Simulation summary

| compound | space group | case | theory | energy relative to the unstrained cell [meV/atom] | uniaxial stress, positive in tension [GPa] |
|---|---|---|---|---|---|
| rocksalt NaF | Fm-3m | -1% uniaxial strain along [110] | MACE-MPA-0 (machine-learned potential) | 0.277 | -0.669 |